Calculations on GaYN2 [P3121, #152] with LAK (remark: doubtful: it includes the strain energy of another functional's geometry) yield a formation enthalpy of -1.11 eV per atom. Calculations on Ta2Pd4Ag3 [C2/m] with mBEEF (remark: doubtful: it includes the strain energy of another functional's geometry) yield a formation enthalpy of -0.17 eV per atom.